Computed values

Crystal, Symmetry, Theory, Remark, Result
orthorhombic NbO4Sb, Pnna, r2SCAN, has imaginary modes, most negative vibrational frequency of the lattice -39 cm^-1; phonon cutoff frequency 917 cm^-1
rhombohedral TaS2 (tantalum(IV) sulfide), R-3m, r2SCAN+rVV10, has imaginary modes, most negative vibrational frequency of the lattice -67 cm^-1; phonon cutoff frequency 385 cm^-1
tetragonal Ag4F10Zr, I4/m, r2SCAN, has imaginary modes, most negative vibrational frequency of the lattice -129 cm^-1
Rb5NaAs2, P63/mmc, r2SCAN+rVV10, has imaginary modes, most negative vibrational frequency of the lattice -15 cm^-1
monoclinic RbH2PO4, P21/c, r2SCAN, has imaginary modes, most negative vibrational frequency of the lattice -777 cm^-1; phonon cutoff frequency 2833 cm^-1
tetragonal AuO4Y2, I4/mmm, r2SCAN, has imaginary modes, most negative vibrational frequency of the lattice -286 cm^-1
tetragonal KMnCl3 (potassium manganese trichloride), P4/mbm, r2SCAN+U, has imaginary modes, most negative vibrational frequency of the lattice -31 cm^-1; phonon cutoff frequency 288 cm^-1; highest zone-center longitudinal optical phonon frequency 288 cm^-1
Ba2NbN3, Cmce, r2SCAN, has imaginary modes, most negative vibrational frequency of the lattice -78 cm^-1; phonon cutoff frequency 929 cm^-1
orthorhombic AgF5Ti, Immm, r2SCAN, has imaginary modes, most negative vibrational frequency of the lattice -34 cm^-1; phonon cutoff frequency 749 cm^-1; highest zone-center longitudinal optical phonon frequency 749 cm^-1
Co(SCN)2, C2/m, r2SCAN+rVV10, has imaginary modes, most negative vibrational frequency of the lattice -98 cm^-1; phonon cutoff frequency 2207 cm^-1; highest zone-center longitudinal optical phonon frequency 2205 cm^-1
orthorhombic SbOF (antimony(III) oxide fluoride), Pnma, r2SCAN+rVV10, has imaginary modes, most negative vibrational frequency of the lattice -92 cm^-1; phonon cutoff frequency 721 cm^-1
hexagonal InLa2, P-6m2, r2SCAN, has imaginary modes, most negative vibrational frequency of the lattice -15 cm^-1; phonon cutoff frequency 133 cm^-1